Crystal & Space group & Case & Theory & Remark & Result & measured \\
\hline
NaIn$_2$AlF$_6$ (sodium indium aluminum fluoride) & Fm$\bar{3}$m & - & DFT-PBEsol & - & calculated least direct gap 3.15 eV & - \\
K$_2$CdN$_{12}$ & I$\bar{4}$2m & - & DD-r²SCANH with spin-orbit coupling & - & excess of the least direct gap over the band gap by DD-r2SCANH 0.02 eV & - \\
SD-Li$_2$PO$_2$N & - & gap: HSE06, wavelength: 589, thickness: 500 & an independent-particle absorption spectrum (r²SCAN, shifted to HSE06's gap) & - & calculated height of the onset of absorption above the band gap 0.74 eV; spread of the onset of absorption between polarisations 0.27 eV; absorption coefficient at 589 nm 0.00 per μm; limiting solar efficiency of a film 500 nm thick 0.0 %; Abbe number 70.6 & - \\
TiGa4 & Cmcm & - & DFT-r2SCAN & - & volume 16 Å³ per atom & - \\
mercuric telluride (HgTe) & Pm$\bar{3}$n & - & r²SCAN+rVV10 & - & net moment 0.0 μB per atom & - \\
KEuTa$_2$O$_6$ (potassium europium tantalum oxide) & Fm$\bar{3}$m & - & DFT-r2SCAN & - & shear modulus 112 GPa; Young's modulus 284 GPa & - \\
Hf-W-Os compound HfWOs & Cmmm & - & DFT-PBE & - & energy of formation -0.4 eV per atom & - \\
Ca-Cu-Bi compound CaCuBi & P6$_3$mc & - & DFT-r2SCAN & - & volume 25 Å³ per atom & - \\
vanadyl molybdate (VMoO$_5$) & Ama2 & - & DFT-r2SCAN & - & density 2.62 g/cm³; energy above competing phases 60 meV/atom; cohesive energy 5.76 eV/atom & - \\
Cu$_4$Gd$_2$GeSi$_3$ & P4/mmm & - & r²SCAN+rVV10 & - & density 7.59 g/cm³; energy above competing phases -1 meV/atom; cohesive energy 4.98 eV/atom; states at Fermi level 0.23 per eV per atom & - \\
PbHfF$_6$ (lead hafnium fluoride) & P$\bar{6}$ & - & r²SCAN+rVV10 & - & volume 14 Å³ per atom & - \\
BiCeBaNaO$_6$ & F$\bar{4}$3m & - & DFT-r2SCAN & - & net moment 0.0 μB per atom & - \\
UNpReB6 & Pbam & - & DFT-r2SCAN & - & largest atomic moment 3.07 μB; magnetisation 0.00 T; size of the spin polarisation at Fermi level 0.0 %; lead of parallel spins over the best other order -33 meV per magnetic atom & - \\
Li$_2$PtAs$_2$ (lithium platinum arsenide) & P$\bar{3}$m1 & - & DFT-r2SCAN & - & energy of formation -0.5 eV per atom & - \\
SrCaCo$_2$N$_2$ (strontium calcium cobalt nitride) & Pmmm & - & DFT-r2SCAN & - & energy of formation -0.6 eV per atom & - \\
RbCuSb2Te4 & Cmcm & - & DFT-r2SCAN & - & density 5.67 g/cm³; energy above competing phases 37 meV/atom; cohesive energy 2.68 eV/atom & - \\
Cs-Au-Pb compound Cs$_3$AuPb$_4$ & Pmmn & - & DFT-HSE06 & - & calculated band gap 0.8 eV & - \\
TiMnI$_2$Cl$_2$ & C2/c & - & r²SCAN+U+rVV10 & the magnetic order is undecided & net moment 0.0 μB per atom & - \\
strontium disulfide (SrS$_2$) & I4/mcm & - & r²SCAN+rVV10 & - & energy of formation -1.7 eV per atom & - \\
Ra3Pr2O6 & R3 & - & DFT-r2SCAN & - & density 7.46 g/cm³; energy above competing phases 65 meV/atom & - \\
CsLaCl3 & Pm-3m & - & DFT-r2SCAN & - & largest atomic moment 0.11 μB; magnetisation 0.02 T; size of the spin polarisation at Fermi level 7 %; lead of parallel spins over the best other order 2 meV per magnetic atom & - \\
lithium hydride (LiH) & P4$_2$/mnm & - & DFT-PBE & - & density 0.65 g/cm³; energy above competing phases 37 meV/atom; cohesive energy 2.32 eV/atom & LiH (Fm-3m): density = 783 kg/m³, or 0.783 g/cm³ (298 K, 7Li isotope), cohesive energy = 112.5 kcal/mol (298 K) \\
nickel phosphorus triselenide (NiPSe$_3$) & C2/m & - & r²SCAN+rVV10 & - & energy of formation -0.3 eV per atom & - \\
Ruddlesden-Popper Ni$_2$K$_3$F$_7$ & - & - & r²SCAN+U & - & volume 14 Å³ per atom & - \\